r2SCAN run on Li2NpPuN4 (space group I-4m2) finished: n(Pu 5f) per atom summed over filled states = 4.9, occupied Pu 5f band centre relative to the VBM = -1.68 eV, n(N 2p) per atom summed over filled states = 3.8, occupied N 2p band centre relative to the VBM = -2.95 eV
r2SCAN run on ZnSbBO5 (space group C2/c, no. 15) finished: n(Zn 3d) per atom summed over filled states = 9.9, occupied Zn 3d band centre relative to the VBM = -4.66 eV, n(Sb 5s) per atom summed over filled states = 0.7, occupied Sb 5s band centre relative to the VBM = -9.04 eV, n(Sb 5p) per atom summed over filled states = 1.1, occupied Sb 5p band centre relative to the VBM = -5.69 eV
r2SCAN run on Ni2S3 (space group R-3) finished: n(Ni 3d) per atom summed over filled states = 8.5, mean energy of the filled nickel 3d states measured from the Fermi level = -2.89 eV, n(S 3p) per atom summed over filled states = 4.5, mean energy of the filled sulfur 3p states measured from the Fermi level = -4.02 eV
r2SCAN+rVV10 run on CdKSbTe3 (space group P21/m, no. 11) finished: n(Sb 5p) per atom summed over filled states = 2.7, n(Te 5s) per atom summed over filled states = 1.9, occupied Te 5s band centre relative to the VBM = -10.53 eV, n(Te 5p) per atom summed over filled states = 4.7, occupied Te 5p band centre relative to the VBM = -1.89 eV
r2SCAN run on Ga2InTi9 (space group P4/mmm, no. 123) finished: n(Ti 3d) per atom summed over filled states = 2.9, mean energy of the filled titanium 3d states measured from the Fermi level = -1.27 eV, n(In 5s) per atom summed over filled states = 1.2, mean energy of the filled indium 5s states measured from the Fermi level = -6.54 eV, n(In 5p) per atom summed over filled states = 2.7, mean energy of the filled indium 5p states measured from the Fermi level = -2.62 eV
r2SCAN+rVV10 run on K8As2Te (space group Immm) finished: n(K 3p) per atom summed over filled states = 6.0, occupied K 3p band centre relative to the VBM = -14.92 eV, n(As 4s) per atom summed over filled states = 1.8, occupied As 4s band centre relative to the VBM = -8.41 eV, n(As 4p) per atom summed over filled states = 4.8, occupied As 4p band centre relative to the VBM = -0.32 eV
r2SCAN run on TiGe2O6 (space group C2/c, no. 15) finished: n(Ti 3d) per atom summed over filled states = 1.9, occupied Ti 3d band centre relative to the VBM = -2.89 eV, n(Ge 4s) per atom summed over filled states = 0.5, occupied Ge 4s band centre relative to the VBM = -7.11 eV, n(Ge 4p) per atom summed over filled states = 0.9, occupied Ge 4p band centre relative to the VBM = -3.91 eV
r2SCAN+U run on SnV2(PO4)3 (space group C2) finished: n(Sn 5s) per atom summed over filled states = 1.8, occupied Sn 5s band centre relative to the VBM = -4.26 eV, n(Sn 5p) per atom summed over filled states = 0.9, occupied Sn 5p band centre relative to the VBM = -4.43 eV, n(V 3d) per atom summed over filled states = 3.0, occupied V 3d band centre relative to the VBM = -3.29 eV
r2SCAN run on GaHfCu2 (space group Fm-3m, no. 225) finished: n(Cu 3d) per atom summed over filled states = 9.6, mean energy of the filled copper 3d states measured from the Fermi level = -4.13 eV, n(Hf 5d) per atom summed over filled states = 3.4, mean energy of the filled hafnium 5d states measured from the Fermi level = -3.25 eV, n(Ga 4s) per atom summed over filled states = 1.1, mean energy of the filled gallium 4s states measured from the Fermi level = -7.88 eV
r2SCAN run on Ni9Ti2Ge (space group P4/mmm, no. 123) finished: n(Ti 3d) per atom summed over filled states = 2.9, mean energy of the filled titanium 3d states measured from the Fermi level = -2.92 eV, n(Ni 3d) per atom summed over filled states = 8.9, mean energy of the filled nickel 3d states measured from the Fermi level = -2.21 eV, n(Ge 4s) per atom summed over filled states = 1.5, mean energy of the filled germanium 4s states measured from the Fermi level = -9.98 eV
r2SCAN run on Ba2Mg4In3Al (space group P-4m2) finished: n(Al 3p) per atom summed over filled states = 2.8, mean energy of the filled aluminum 3p states measured from the Fermi level = -1.64 eV
r2SCAN+rVV10 run on C6H14N8O4S2 (space group C2/c, no. 15) finished: n(N 2p) per atom summed over filled states = 3.9, occupied N 2p band centre relative to the VBM = -5.63 eV, n(S 3p) per atom summed over filled states = 4.4, occupied S 3p band centre relative to the VBM = -1.17 eV